Calculated properties

1. Ru5Rh(010) slab [Cm], film thickness 8.1 Å: HSE06 (remark: doubtful: it includes the strain energy of another functional's geometry) E_surf 3.63 J m-2
2. HfGe [Cmcm], (110) surface, 10.4 Å film: MACE-MPA-0 (machine-learned potential) E_surf 1.89 J m-2
3. Ni3Al(100) slab [Pmmn], film thickness 4.0 Å: r2SCAN+rVV10 E_surf 2.33 J m-2
4. ordered GaP0.4As0.4Sb0.2(100) slab [C2], film thickness 13.4 Å: HISS (remark: doubtful: it includes the strain energy of another functional's geometry) E_surf 1.20 J m-2
5. VWMo2Si8(010) slab [Cmm2], film thickness 11.7 Å: r2SCAN+rVV10+SOC E_surf 2.75 J m-2
6. NiAgIn2(010) slab [Imm2], film thickness 4.3 Å: PET-OMat-S (machine-learned potential) (remark: doubtful: the cells may differ in a second way, such as a distortion that only some of them made, so their differences needn't come from the stated change) E_surf 0.67 J m-2
7. TaCu(100) slab [P4/nmm], film thickness 11.1 Å: PET-MAD-S 1.6 (machine-learned potential) E_surf 2.48 J m-2
8. InAl3BAs5 [R3m], (11-20) surface, 3.9 Å film: HSE06 (remark: doubtful: it includes the strain energy of another functional's geometry) E_surf 0.43 J m-2
9. Hf2Ru [P4/mmm], (110) surface, 9.1 Å film: LDA (remark: doubtful: it includes the strain energy of another functional's geometry) E_surf 2.30 J m-2
10. MoPt2Ag [P4/mmm], (110) surface, 3.9 Å film: WC (remark: doubtful: it includes the strain energy of another functional's geometry) E_surf 2.38 J m-2
11. Sc2NiGa(110) slab [P4/mmm], film thickness 4.5 Å: GGA-PBEsol E_surf 1.44 J m-2
12. Co4Pd3(100) slab [Immm], film thickness 6.5 Å: GGA-PBEsol E_surf 2.20 J m-2
13. Pd8InSn2(001) slab [Immm], film thickness 6.1 Å: GGA-PBEsol E_surf 1.58 J m-2
14. Y6In2C(111) slab [Fm-3m], film thickness 5.6 Å: r2SCAN+D3(BJ)-ATM+SOC (remark: doubtful: it includes the strain energy of another functional's geometry) E_surf 1.17 J m-2
15. Hf2Nb2C3 [C2/m], (001) surface, 10.7 Å film: rev-vdW-DF2 (remark: doubtful: it includes the strain energy of another functional's geometry) E_surf 2.57 J m-2
16. Pd3Sn4 [R-3m], (10-11) surface, 11.0 Å film: SevenNet-0 (machine-learned potential) E_surf 0.45 J m-2